r2SCAN run on VAsO4 (P21/c) finished: rms vibrational amplitude of O in the a direction at 298 K = 0.087 Å, RMS atomic displacement (O, b axis, 298 K) = 0.106 Å, square root of the c-axis mean-square displacement (MSD) of O at 298 K = 0.100 Å
r2SCAN + spin-orbit coupling run on TiSnO4 (Cm), free carriers (electrons) finished: absolute Seebeck coefficient S(T = 600 K) at doping level N = 1e+18 cm⁻³ = -642 μV K⁻¹, absolute Seebeck coefficient S(T = 600 K) at doping level N = 1e+19 cm⁻³ = -444 μV K⁻¹, absolute Seebeck coefficient S(T = 600 K) at doping level N = 1e+20 cm⁻³ = -253 μV K⁻¹, absolute Seebeck coefficient S(T = 600 K) at doping level N = 1e+21 cm⁻³ = -99 μV K⁻¹
r2SCAN run on Ba7Nb(BO3)6 (R-3) finished: first moment of the normalized barium partial phonon density of states = 98 cm-1, first moment of the normalized niobium partial phonon density of states = 232 cm-1, first moment of the normalized boron partial phonon density of states = 877 cm-1, first moment of the normalized oxygen partial phonon density of states = 439 cm-1
r2SCAN+rVV10 run on CdPtCl6 (P-31c) (remark: without LO-TO splitting) finished: highest Γ-point phonon frequency = 339 cm-1
r2SCAN run on CaBi4O9 (P2/c) finished: rms vibrational amplitude of Ca in the a direction at 298 K = 0.088 Å, RMS atomic displacement (Ca, b axis, 298 K) = 0.093 Å, square root of the c-axis mean-square displacement (MSD) of Ca at 298 K = 0.087 Å, rms vibrational amplitude of Bi in the a direction at 298 K = 0.077 Å, RMS atomic displacement (Bi, b axis, 298 K) = 0.084 Å, square root of the c-axis mean-square displacement (MSD) of Bi at 298 K = 0.072 Å
r2SCAN + spin-orbit coupling run on chalcopyrite CdSnP2 (I-42d), hole-type charge carriers (remark: The undoped crystal's own electrons and holes change the coefficient by 10 μV/K or more up to 10¹⁸ per cm³ at 900 K, and the second set's often at heavier doping and lower temperature too. Those values hang on the gap, and on giving electrons and holes the same relaxation time. r2SCAN usually makes a gap too narrow. HSE06 gives these bands a gap of 1.24 eV) finished: absolute Seebeck coefficient S(T = 300 K) at doping level N = 1e+18 cm⁻³ = 440 μV K⁻¹, absolute Seebeck coefficient S(T = 300 K) at doping level N = 1e+19 cm⁻³ = 264 μV K⁻¹, absolute Seebeck coefficient S(T = 300 K) at doping level N = 1e+20 cm⁻³ = 135 μV K⁻¹, absolute Seebeck coefficient S(T = 300 K) at doping level N = 1e+21 cm⁻³ = 48 μV K⁻¹
r2SCAN+U and HSE06 run on La3YFe4O12 (Pm) finished: elastic constant C46 = -3.0 GPa
r2SCAN + spin-orbit coupling run on Y4N2SeS2 (C2/m), electrons finished: absolute Seebeck coefficient S(T = 600 K) at doping level N = 1e+18 cm⁻³ = -636 μV K⁻¹, absolute Seebeck coefficient S(T = 600 K) at doping level N = 1e+19 cm⁻³ = -438 μV K⁻¹, absolute Seebeck coefficient S(T = 600 K) at doping level N = 1e+20 cm⁻³ = -241 μV K⁻¹, absolute Seebeck coefficient S(T = 600 K) at doping level N = 1e+21 cm⁻³ = -60 μV K⁻¹
HSE06 + spin-orbit coupling run on SrAgAsO4 (Cmcm), electrons finished: absolute Seebeck coefficient S(T = 900 K) at doping level N = 1e+18 cm⁻³ = -515 μV K⁻¹, absolute Seebeck coefficient S(T = 900 K) at doping level N = 1e+19 cm⁻³ = -319 μV K⁻¹, absolute Seebeck coefficient S(T = 900 K) at doping level N = 1e+20 cm⁻³ = -141 μV K⁻¹
r2SCAN+rVV10 run on NaHgCl3 (Pnma) finished: distance to the convex hull = 46 meV atom⁻¹, atomization energy per atom = 2.48 eV/atom, mass density = 4.24 g cm⁻³, formation energy per atom including spin-orbit coupling = -1.316 eV/atom
r2SCAN run on LiPF6 (R-3) finished: cv at 298 K = 0.930 J g⁻¹ K⁻¹
r2SCAN+U and HSE06 run on Sr2YNi2AlO7 (Ima2) (remark: signs depend on the cell's orientation) finished: e15 component of the piezoelectric stress tensor = 0.02 C/m2, e24 component of the piezoelectric stress tensor = -0.06 C/m2, e31 component of the piezoelectric stress tensor = 0.39 C/m2, e32 component of the piezoelectric stress tensor = -0.18 C/m2, e33 component of the piezoelectric stress tensor = -0.50 C/m2
r2SCAN and r2SCAN+rVV10 run on K2CaZr(C2O4)4·8H2O (I-4) finished: maximum Pockels coefficient r_max = 0.65 pm/V, maximum electro-optic figure of merit n³r = 2.41 pm/V, maximum n³r/ε with ε along the applied field = 0.48 pm/V
PBEsol + spin-orbit coupling run on AlB2-type HfB2 (P6/mmm) finished: TCR at 300 K = 0.50 % per K, electrical resistivity at 77 K = 0.43 uOhm cm, lowest 8 nm nanowire resistivity among the three axes at 300 K = 28 uOhm cm, 300 K current-weighted mean free path of conduction electrons = 47 nm, τ_Drude (300 K) = 46 fs, κe (Wiedemann–Franz, 300 K) = 140 W/mK
r2SCAN + spin-orbit coupling run on Na5NpO6 (C2/m) (remark: The undoped crystal's own electrons and holes change the coefficient by 10 μV/K or more up to 10¹⁹ per cm³ at 900 K, and the second set's often at heavier doping and lower temperature too. Those values hang on the gap, and on giving electrons and holes the same relaxation time. r2SCAN usually makes a gap too narrow. HSE06 gives these bands a gap of 2.94 eV; The holes are so heavy that they may hop rather than move in bands, which the calculation assumes) finished: largest principal value of the undoped σ/τ tensor at 600 K = 9.3e-05 ×10¹⁸ per Ω m s, largest principal value of the undoped σ/τ tensor at 900 K = 0.0040 ×10¹⁸ per Ω m s, σ/τ (no doping, second principal direction, T = 600 K) = 6.7e-05 ×10¹⁸ per Ω m s, σ/τ (no doping, second principal direction, T = 900 K) = 0.0030 ×10¹⁸ per Ω m s, σ/τ (no doping, third principal direction, T = 600 K) = 4.7e-05 ×10¹⁸ per Ω m s, σ/τ (no doping, third principal direction, T = 900 K) = 0.0026 ×10¹⁸ per Ω m s
r2SCAN+rVV10 run on ordered BaTe0.75Se0.25 (Cmmm) finished: vib. free energy (50 K) = 14 meV atom⁻¹, vib. free energy (100 K) = 6 meV atom⁻¹, vib. free energy (200 K) = -27 meV atom⁻¹, vib. free energy (298 K) = -72 meV atom⁻¹, vib. free energy (600 K) = -255 meV atom⁻¹, vib. free energy (1000 K) = -557 meV atom⁻¹
r2SCAN run on SrTiSiO5 (C2/c) finished: clamped-ion dielectric permittivity ε(∞) = 4.13, optical index n = 2.03, birefringence magnitude = 0.230, optical reflectivity at photon energies below Eg = 0.116, optical polarizability = 11.9 Å³ per formula unit, highest polar LO phonon frequency = 983 cm-1
r2SCAN run on TaO2 (I41/a), at 300 K finished: phonon frequency below which 50% of the heat is carried for a grain size of 100 nm = 83 cm-1, phonon frequency below which 90% of the heat is carried for a grain size of 100 nm = 249 cm-1
HSE06 + spin-orbit coupling run on SrCd2P2 (P-3m1), hole-type charge carriers finished: absolute Seebeck coefficient S(T = 600 K) at doping level N = 1e+18 cm⁻³ = 584 μV K⁻¹, absolute Seebeck coefficient S(T = 600 K) at doping level N = 1e+19 cm⁻³ = 388 μV K⁻¹, absolute Seebeck coefficient S(T = 600 K) at doping level N = 1e+20 cm⁻³ = 206 μV K⁻¹, absolute Seebeck coefficient S(T = 600 K) at doping level N = 1e+21 cm⁻³ = 70 μV K⁻¹
r2SCAN+rVV10 run on AsTe (Fm-3m) finished: pressure derivative of the highest mode frequency = 5.8 cm-1/GPa, mode Grüneisen parameter γ(ω_max) = 2.80, minimum phonon Gruneisen parameter with a low-frequency cutoff of 50 cm-1 = 2.8, K0 = 71 GPa
HSE06 + spin-orbit coupling run on α-NaOH, free carriers (electrons) finished: absolute Seebeck coefficient S(T = 600 K) at doping level N = 1e+18 cm⁻³ = -496 μV K⁻¹, absolute Seebeck coefficient S(T = 600 K) at doping level N = 1e+19 cm⁻³ = -300 μV K⁻¹, absolute Seebeck coefficient S(T = 600 K) at doping level N = 1e+20 cm⁻³ = -126 μV K⁻¹
r2SCAN+rVV10 run on Ga3AsSe3 (Cm), at 300 kelvin finished: frequency at which the normalised accumulated lattice thermal conductivity reaches 50% = 48 cm-1, frequency at which the normalised accumulated lattice thermal conductivity reaches 90% = 94 cm-1
r2SCAN run on ZrMnSi (Pnma) finished: mean phonon frequency = 234 cm-1, Debye temperature ΘD based on the mean phonon frequency ⟨ω⟩ = 449 K, widest phononic band gap = 58 cm-1, zero-point energy = 43.6 meV atom⁻¹, cv at 298 K = 0.382 J g⁻¹ K⁻¹
r2SCAN run on Na4GeO4 (P-1) finished: first moment of the normalized sodium partial phonon density of states = 208 cm-1, first moment of the normalized germanium partial phonon density of states = 293 cm-1, first moment of the normalized oxygen partial phonon density of states = 410 cm-1